{"formula": "Ho3CuSiS7", "sg": "P63", "xc": "r2SCAN shifted to the HSE06 gap", "remark": "4f levels left out", "E_onset (direct absorption, α = 1/μm) [eV]": 3.25, "calculated optical absorption onset relative to Eg [eV]": 0.48, "E_onset (direct absorption, α = 10/μm) [eV]": 3.81, "direct absorption coefficient at 589 nm [per μm]": 0.00, "η_max of an ideal 0.5 μm thick solar cell (direct transitions only) [%]": 2.4}
{"formula": "γ-Sr3WO6", "xc": "r2SCAN shifted to the HSE06 gap", "E_onset (direct absorption, α = 1/μm) [eV]": 4.84, "calculated optical absorption onset relative to Eg [eV]": 0.27, "E_onset (direct absorption, α = 10/μm) [eV]": 5.13, "direct absorption coefficient at 589 nm [per μm]": 0.00, "η_max of an ideal 0.5 μm thick solar cell (direct transitions only) [%]": 0.0}